compound & symmetry & system & theory & remark & lattice thermal conductivity at 200 K [W/(m K)] & lattice thermal conductivity at 400 K [W/(m K)] & lattice thermal conductivity at 600 K [W/(m K)] \\
\hline
sphalerite zinc telluride & - & carbon-on-zinc substitution, neutral defects at 1e20 cm⁻³ & r2SCAN + T-matrix and Boltzmann transport & this method missed its lab check & 13.8 & 8.18 & 5.67 \\
baddeleyite-type hafnia & - & nickel-on-hafnium substitution, orientation-averaged, defect charge -2, spin moment 2 μ$_B$, concentration 1·10²⁰ cm⁻³, neglecting scattering by free electrons and holes & HSE06 (partly with r2SCAN force constants) + T-matrix and Boltzmann transport & the same calculation in r2SCAN missed its lab check on dopants that give free carriers; the defect's scattering is probably a little low; leaves out scattering by the defect's spin or reorientation; the host's anharmonic force constants fit less well than usual & 16.7 & 8.52 & 5.92 \\
alpha-gallium(III) oxide & No. 167 & iron-on-gallium substitution, orientation-averaged, defect charge +2, spin moment 3 μ$_B$, concentration 1·10²⁰ cm⁻³, neglecting scattering by free electrons and holes & PBEsol (partly with r2SCAN force constants) + T-matrix and Boltzmann transport & the same calculation in r2SCAN missed its lab check on dopants that give free carriers; the defect's scattering is probably a little low; leaves out scattering by the defect's spin or reorientation & 22.2 & 10.1 & 6.76 \\
4H-silicon carbide & - & tungsten-on-carbon substitution, 4H, W on the C(h) site, off-center (interstitial–vacancy-like), q = +3, 1 unpaired electron, 1×10²⁰ cm⁻³, no free-carrier scattering, direction-averaged & r2SCAN + T-matrix and Boltzmann transport & this method missed its lab check on dopants that give free carriers; the defect's scattering is probably a little low; leaves out scattering by the defect's spin or reorientation & 120 & 70.5 & 54.6 \\